r2SCAN run on hafnium silicate (No. 141), substitutional Fe on the Hf site, net magnetization 6 μB (q = 0), 5 μB (q = -1) (remark: the spin is unsure; such values missed their lab check) finished: ħΩ (charge 0, 0/-1 configuration coordinate) = 31 meV, E(q = -1, Req of q = 0) − E(q = -1, Req of q = -1) = 0.35 eV, electron–phonon coupling strength (Huang–Rhys factor) in charge state -1, from the geometry of charge state 0 = 4.5, ħΩ (charge -1, 0/-1 configuration coordinate) = 38 meV, 0 K emission peak width (FWHM) for capture of a CBM electron by the 0 charge state = 0.42 eV
DD-r²SCAN run on monoclinic ZrO2 (P21/c), La on Zr's site, net spin 1 μB at charge 0 and 0 μB at charge -1 (remark: the same atoms are lower as another defect; such values missed their lab check) finished: ħΩ (charge 0, 0/-1 configuration coordinate) = 33 meV, E(q = -1, Req of q = 0) − E(q = -1, Req of q = -1) = 1.62 eV, electron–phonon coupling strength (Huang–Rhys factor) in charge state -1, from the geometry of charge state 0 = 41, ħΩ (charge -1, 0/-1 configuration coordinate) = 35 meV, 0 K emission peak width (FWHM) for capture of a CBM electron by the 0 charge state = 0.67 eV
HSE06 run on monoclinic gallium oxide, Ca-vacancy pair (Ca(Ga)–v(O)), mean bond lengths 1.84 Å to the 4 O neighbours of the Ga site and 1.91 Å to the 3 Ga neighbours of the O site, net magnetization 1 μB at charge +2 and 0 μB at charge +1, metastable configuration of charge +1 (remark: such values missed their lab check) finished: ħΩ (charge +2, +2/+1 configuration coordinate) = 31 meV, E(q = +1, Req of q = +2) − E(q = +1, Req of q = +1) = 1.39 eV, electron–phonon coupling strength (Huang–Rhys factor) in charge state +1, from the geometry of charge state +2 = 33, ħΩ (charge +1, +2/+1 configuration coordinate) = 37 meV, 0 K emission peak width (FWHM) for capture of a CBM electron by the +2 charge state = 0.59 eV
r2SCAN run on HfZrO4 (Pc), Cr on Hf's site, net spin 1 μB at charge +1 and 2 μB at charge 0 (remark: such values missed their lab check) finished: ħΩ (charge +1, +1/0 configuration coordinate) = 30 meV, E(q = 0, Req of q = +1) − E(q = 0, Req of q = 0) = 1.12 eV, electron–phonon coupling strength (Huang–Rhys factor) in charge state 0, from the geometry of charge state +1 = 32, ħΩ (charge 0, +1/0 configuration coordinate) = 29 meV, 0 K emission peak width (FWHM) for capture of a CBM electron by the +1 charge state = 0.53 eV
DD-r²SCAN run on ferroelectric orthorhombic hafnium oxide, substitutional In on the Hf site, net magnetization 2 μB (q = +1), 1 μB (q = 0) (remark: the same atoms are lower as another defect; such values missed their lab check) finished: ħΩ (charge +1, +1/0 configuration coordinate) = 27 meV, E(q = 0, Req of q = +1) − E(q = 0, Req of q = 0) = 1.38 eV, electron–phonon coupling strength (Huang–Rhys factor) in charge state 0, from the geometry of charge state +1 = 41, ħΩ (charge 0, +1/0 configuration coordinate) = 29 meV, 0 K emission peak width (FWHM) for capture of a CBM electron by the +1 charge state = 0.55 eV
HSE06 run on rutile tin dioxide (No. 136), substitutional In on the Sn site, net magnetization 2 μB (q = +1), 1 μB (q = 0) (remark: such values missed their lab check) finished: ħΩ (charge +1, +1/0 configuration coordinate) = 24 meV, E(q = 0, Req of q = +1) − E(q = 0, Req of q = 0) = 1.29 eV, electron–phonon coupling strength (Huang–Rhys factor) in charge state 0, from the geometry of charge state +1 = 39, ħΩ (charge 0, +1/0 configuration coordinate) = 29 meV, 0 K emission peak width (FWHM) for capture of a CBM electron by the +1 charge state = 0.51 eV
r2SCAN run on IGZO (No. 10), Sn-Zn pair (Sn(In)–Zn(Ga)), ordered cation arrangement, at the In site with 6 O nearest neighbours, mean distance 2.19 Å, net magnetization 1 μB in charge state +1 and 0 μB in charge state 0 (remark: one charge would lose its carrier to a band; such values missed their lab check) finished: ħΩ (charge +1, +1/0 configuration coordinate) = 27 meV, E(q = 0, Req of q = +1) − E(q = 0, Req of q = 0) = 0.38 eV, electron–phonon coupling strength (Huang–Rhys factor) in charge state 0, from the geometry of charge state +1 = 7.2, ħΩ (charge 0, +1/0 configuration coordinate) = 33 meV, 0 K emission peak width (FWHM) for capture of a CBM electron by the +1 charge state = 0.36 eV
HISS run on cubic zinc sulfide, substitutional Ag on the Zn site, net magnetization 2 μB (q = +1), 1 μB (q = 0) (remark: such values missed their lab check) finished: ħΩ (charge +1, +1/0 configuration coordinate) = 15 meV, E(q = 0, Req of q = +1) − E(q = 0, Req of q = 0) = 0.26 eV, electron–phonon coupling strength (Huang–Rhys factor) in charge state 0, from the geometry of charge state +1 = 12, ħΩ (charge 0, +1/0 configuration coordinate) = 18 meV, 0 K emission peak width (FWHM) for capture of a CBM electron by the +1 charge state = 0.20 eV
DD-r²SCAN run on boron nitride (No. 216), substitutional C on the N site, net magnetization 1 μB (q = 0), 0 μB (q = -1) (remark: such values missed their lab check) finished: ħΩ (charge 0, 0/-1 configuration coordinate) = 109 meV, E(q = -1, Req of q = 0) − E(q = -1, Req of q = -1) = 1.04 eV, electron–phonon coupling strength (Huang–Rhys factor) in charge state -1, from the geometry of charge state 0 = 7.2, ħΩ (charge -1, 0/-1 configuration coordinate) = 143 meV, 0 K emission peak width (FWHM) for capture of a CBM electron by the 0 charge state = 0.90 eV
DD-r²SCAN run on 3C-SiC (F-43m), B on Si's site, net spin 1 μB at charge 0 and 0 μB at charge -1 (remark: such values missed their lab check) finished: ħΩ (charge 0, 0/-1 configuration coordinate) = 46 meV, E(q = -1, Req of q = 0) − E(q = -1, Req of q = -1) = 1.23 eV, electron–phonon coupling strength (Huang–Rhys factor) in charge state -1, from the geometry of charge state 0 = 16, ħΩ (charge -1, 0/-1 configuration coordinate) = 75 meV, 0 K emission peak width (FWHM) for capture of a CBM electron by the 0 charge state = 0.52 eV
DD-r²SCAN run on ZB gallium arsenide, S-vacancy pair (S(As)–v(As)), net magnetization 1 μB (q = +1), 0 μB (q = 0) (remark: one charge is never the lowest (negative U); one vibration describes it poorly; such values missed their lab check) finished: ħΩ (charge +1, +1/0 configuration coordinate) = 9 meV, electron–phonon coupling strength (Huang–Rhys factor) in charge state 0, from the geometry of charge state +1 = 32, ħΩ (charge 0, +1/0 configuration coordinate) = 10 meV, 0 K emission peak width (FWHM) for capture of a CBM electron by the +1 charge state = 0.06 eV
r2SCAN run on wurtzite zinc oxide, N-H pair (N(O)–H(i)), total spin moment of 1 μB in the +1 charge state and 0 μB in the 0 charge state, with a metastable structure in the 0 charge state (remark: one charge would lose its carrier to a band; such values missed their lab check) finished: ħΩ (charge +1, +1/0 configuration coordinate) = 19 meV, E(q = 0, Req of q = +1) − E(q = 0, Req of q = 0) = 0.30 eV, electron–phonon coupling strength (Huang–Rhys factor) in charge state 0, from the geometry of charge state +1 = 6.6, ħΩ (charge 0, +1/0 configuration coordinate) = 25 meV, 0 K emission peak width (FWHM) for capture of a CBM electron by the +1 charge state = 0.31 eV